Calculated properties

Compound, Space group, Case, Method, Remark, Highest-frequency Γ mode without LO–TO splitting [cm-1]
trigonal Al3 Ru1 Ti2, No. 156, -, GGA-PBEsol, without LO-TO splitting, 349
YZn3Ni2, Cmmm, -, PET-OMat-S (machine-learned potential), without LO-TO splitting, 271
Pt2AgAu5, I4/mmm, -1% uniaxial strain along [110], r²SCAN, without LO-TO splitting, 170
Hf2TiSnC4, P3m1, -, MACE-MPA-0+D3(BJ) (machine-learned potential), without LO-TO splitting, 596
rhombohedral Ta2 W3, No. 166, -, HSE, without LO-TO splitting, 206
trigonal Se6 Sn1 Ta1 Ti1, No. 156, -, rVV10, without LO-TO splitting, 268
monoclinic Cu2 Mn1 S3 Si1 Te1, No. 8, -, r²SCAN, not the ground state; without LO-TO splitting, 478
trigonal Cd1 Sb2, No. 164, -, PBEsol+D3, without LO-TO splitting, 144
rhombohedral S1 Si1 Te1, No. 166, -, rVV10, without LO-TO splitting, 396
cubic Ga2 O1 Ti6, No. 225, -, MACE-MPA-0 (machine-learned potential), without LO-TO splitting, 439
orthorhombic Ag2 O3, No. 43, -3% biaxial strain in the (100) plane, MACE-MPA-0 (machine-learned potential), without LO-TO splitting, 504
tetragonal Bi3 Ga1 Hf2, No. 115, -4.5% biaxial strain in the (001) plane, r²SCAN, doubtful; without LO-TO splitting, 212